[SevenNet-l3i5 (machine-learned potential)] Al2Cu (I4/mmm), at 9 GPa (remark: without LO-TO splitting): highest optical phonon frequency at Γ = 362 cm-1
[LDA] GeSe, two-dimensional (2D) nanosheet (remark: without LO-TO splitting): highest optical phonon frequency at Γ = 237 cm-1
[GFN1-xTB (tight binding)] Al2Ga4P3As3 (Cm) (remark: without LO-TO splitting): highest optical phonon frequency at Γ = 392 cm-1
[PET-OMAD-S (machine-learned potential)] Sb2Se2Te, two-dimensional (2D) nanosheet, +4.5% biaxial strain in its plane (remark: without LO-TO splitting): highest optical phonon frequency at Γ = 174 cm-1
[MACE-MPA-0 (machine-learned potential)] TaGa (Cmmm), -1.5% uniaxial strain along [010] (remark: without LO-TO splitting): highest optical phonon frequency at Γ = 191 cm-1
[MACE-MPA-0+D3(BJ) (machine-learned potential)] GaInCu2O4 (P-3m1) (remark: without LO-TO splitting): highest optical phonon frequency at Γ = 679 cm-1
[SevenNet-0 (machine-learned potential)] GaBP2 (P3m1), -1% biaxial strain in the (0001) plane (remark: without LO-TO splitting): highest optical phonon frequency at Γ = 604 cm-1
[PET-OMat-S+D3(BJ) (machine-learned potential)] α-PbO (P4/nmm) (remark: without LO-TO splitting): highest optical phonon frequency at Γ = 399 cm-1